Computed values

formula, system, theory, remark, result
clean monoclinic HfO2(-111) surface, "one impact of a neutral 5 eV H atom, incident along the normal, on a line that passes 0.80 Å from O 1.2 Å below the top and 1.59 Å from Hf 1.2 Å below the top, slab at 0 K", r2SCAN+rVV10 on r2SCAN geometries, "not checked against measurements; one trajectory, not a mean; too near zero to tell its sign", "lasting energy change (of the relaxed slab holding the H and whatever left it, at rest, over the untouched slab and the free projectile) 0.14 eV"
Si(100)-2×1 fully covered by Cl-Si-Si-Cl dimers, "one impact of a neutral 25 eV Xe atom, incident along the normal, on a line that passes 1.91 Å from Si 1.2 Å below the top and 0.14 Å from Si 2.5 Å below the top, slab at 0 K", r²SCAN, "not checked against measurements; not converged with the k-mesh; a longer run might end differently; one trajectory, not a mean", "lasting energy change (of the relaxed slab holding the Xe and whatever left it, at rest, over the untouched slab and the free projectile) 8.04 eV"
GaN (0001) bearing three Cl atoms for each four Ga atoms of the top layer, "one impact of a neutral 35 eV Ar atom, incident along the normal, aimed at a point 0.1 Å from the middle of the widest gap between the top atoms, on a line that passes 0.89 Å from Ga 0.1 Å below the top and 0.96 Å from N 0.7 Å below the top, slab at 0 K", PBEsol on r2SCAN geometries, "not checked against measurements; a longer run might end differently; one trajectory, not a mean; too near zero to tell its sign", "lasting energy change (of the relaxed slab and whatever left it, at rest, over the untouched slab and the free projectile) 0.03 eV"